Computed values

Bi2SbSe3 (P-3m1) / r2SCAN+D4 / average volume per atom 29.9 Å³ per atom
BiCuK2 (Cmcm) / r2SCAN+rVV10 / calculated electronic band gap 1.18 eV
Li2Ti2VN5 (C2) / DFT (r2SCAN) / ρ 4.14 g/cm3 / E_compound − E_competing phases 36 meV/atom / atomization energy per atom 5.45 eV atom⁻¹
Fe12Si2O23H2 (C2) / r2SCAN+U+rVV10 / E_form -1.85 eV atom⁻¹
Nb3FeBi6O18 (P1) / hybrid DFT (HSE06) / maximum on-site magnetic moment 3.90 Bohr magnetons / μ0M 0.00 T / energetic preference for ferromagnetism over the lowest-lying alternative ordering -2 meV per magnetic atom
Pd7Co2V2Li (P4/mmm) / DFT (PBEsol) / average volume per atom 13.2 Å³ per atom
Ga3CoV4Ti2 (R3m) / DFT (r2SCAN) / magnetic moment 0.35 μB per atom
Bi6Au3Li7 (I-43d) / DFT (r2SCAN) / ρ 8.88 g/cm3 / E_compound − E_competing phases 141 meV/atom / atomization energy per atom 2.48 eV atom⁻¹ / electronic density of states at the Fermi level N(EF) 0.40 per eV per atom
FeRbSiO4 (P6_3) / r2SCAN+U / E_form -2.44 eV atom⁻¹
CuGa2Si2N5 (P21) / DFT (r2SCAN) / E_form -0.78 eV atom⁻¹
V6Ta2La3SrNa4O24 (C2) / DFT (r2SCAN) / E_form -2.96 eV atom⁻¹
SbS2 (C2/m), no spin / r2SCAN+rVV10 / ρ 4.08 g/cm3 / atomization energy per atom 3.21 eV atom⁻¹
Zn4SiN4 (P2_1/m) / DFT (r2SCAN) / magnetic moment 0.00 μB per atom
SnMoO3 (R3m) / r2SCAN+rVV10 / maximum on-site magnetic moment 0.85 Bohr magnetons / μ0M 0.24 T / Fermi-level spin polarization magnitude 81 % / energetic preference for ferromagnetism over the lowest-lying alternative ordering 6 meV per magnetic atom
CoNi2Zn2P2S2 (Pmm2) / r2SCAN+rVV10 / E_form -0.51 eV atom⁻¹
SrScAlTiO6 (P21/c) / DD-r2SCANH with spin-orbit coupling / calculated electronic band gap 7.31 eV